| formula | space group | system | functional | remark | result |
|---|---|---|---|---|---|
| monoclinic InGaZnO4 (indium gallium zinc oxide) | P2/m | In monovacancy, Ga and Zn ordered in rows, charge -1, spin 1, on the In site with 6 O at a mean 2.19 Å, about C2h symmetry, nucleus: In with 6 O at 2.09 to 2.26 Å, 2.23 Å from the atom with the most spin, mean of 4 alike | DD-PBE0 on HSE06 geometries | this charge is never the stable one | quadrupolar coupling constant CQ of ¹¹⁵In 158 MHz; N↑ − N↓ in the atom's Voronoi cell -0.005 electrons |
| cubic indium sesquioxide | - | defect pair of a H interstitial defect and Zn at the In position, charge +1, spin 1/2, on the In site with 6 O at a mean 2.19 Å, about C1 symmetry, nucleus: In with 6 O at 2.12 to 2.27 Å, 2.27 Å from the atom with the most spin | HSE06 | - | quadrupolar coupling constant CQ of ¹¹⁵In 190 MHz; η 0.48; N↑ − N↓ in the atom's Voronoi cell -0.005 electrons; s-orbital spin population in the atom's PAW sphere -0.002 electrons; l = 1 component of the spin population in the atom's PAW sphere -0.005 electrons; d-projected spin magnetization within the atom's PAW sphere -0.001 electrons |